* C2 N3 Nb3 Zr2 (space group I4mm), +3% biaxial strain in the (100) plane: PBE electronic DOS in a window of about ±0.2 eV centered on the Fermi energy 0.381 states/eV per atom, E(ε) − E(0) 30.06 meV/atom, half-trace of the in-plane stress tensor (compression negative) 13.39 GPa
* Nb1 W7 (space group P-4m2), +1.6% uniaxial strain along [100]: PBEsol (remark: doubtful) electronic DOS in a window of about ±0.2 eV centered on the Fermi energy 0.450 states/eV per atom
* TaNbCo4 (space group F-43m): LAK electronic DOS in a window of about ±0.2 eV centered on the Fermi energy 1.379 states/eV per atom
* A15 Mo3Ga (space group Pm-3n), +2.4% biaxial strain in the (110) plane: PBE electronic DOS in a window of about ±0.2 eV centered on the Fermi energy 0.471 states/eV per atom
* C3 Ta2 W1 (space group P-3m1): LDA (VWN) electronic DOS in a window of about ±0.2 eV centered on the Fermi energy 0.371 states/eV per atom
* Mo1 Si4 Ti1 (space group Amm2), -0.8% uniaxial strain along [100]: PBEsol electronic DOS in a window of about ±0.2 eV centered on the Fermi energy 0.598 states/eV per atom, E(ε) − E(0) 0.382 meV/atom, uniaxial stress (+ tensile, − compressive) -1.018 GPa
* Pd2Si (space group P63/mmc), at 3 GPa: LDA electronic DOS in a window of about ±0.2 eV centered on the Fermi energy 0.451 states/eV per atom
* Al1 La2 O6 Ru1 (space group P4/mmm): RPBE electronic DOS in a window of about ±0.2 eV centered on the Fermi energy 0.297 states/eV per atom, spin polarization ratio near the Fermi energy -24.15 %
* CaBSiN (space group P4/nmm): vdW-DF-cx electronic DOS in a window of about ±0.2 eV centered on the Fermi energy 0.192 states/eV per atom
* Ga1 Ge2 Sb1 Te5 (space group P3m1): LDA electronic DOS in a window of about ±0.2 eV centered on the Fermi energy 0.294 states/eV per atom
* Sr2PbRuO6 (space group P4/mmm): LDA electronic DOS in a window of about ±0.2 eV centered on the Fermi energy 0.423 states/eV per atom, spin polarization ratio near the Fermi energy -31.70 %, largest single-site spin moment (m_max) 1.077 μ_B
* Al1 As1 Ir2 Pt2 (space group P4mm): PBEsol electronic DOS in a window of about ±0.2 eV centered on the Fermi energy 0.651 states/eV per atom
* B27 TiSi, +1.6% biaxial strain in the (010) plane: PBEsol electronic DOS in a window of about ±0.2 eV centered on the Fermi energy 0.340 states/eV per atom, E(ε) − E(0) 6.375 meV/atom, half-trace of the in-plane stress tensor (compression negative) 4.332 GPa
* La1 Sr1 (space group P-6m2): PBEsol electronic DOS in a window of about ±0.2 eV centered on the Fermi energy 1.692 states/eV per atom, mean carrier speed at the Fermi energy 2.312 10⁵ m/s, ΔE (vs. Cmmm phase) -22.16 meV/atom
* Ni1 O1, atomically thin sheet, -1% biaxial strain in its plane: PBE electronic DOS in a window of about ±0.2 eV centered on the Fermi energy 0.711 states/eV per atom, spin polarization ratio near the Fermi energy -41.19 %, largest single-site spin moment (m_max) 0.838 μ_B, E(ε) − E(0) 5.102 meV/atom, average in-plane stress (tensile positive) -2.144 N/m
* Al1 As1 Bi1 Ga1 (space group R3m), +0.5% biaxial strain in the (11-20) plane: PBE electronic DOS in a window of about ±0.2 eV centered on the Fermi energy 0.097 states/eV per atom, E(ε) − E(0) 0.366 meV/atom, half-trace of the in-plane stress tensor (compression negative) 0.449 GPa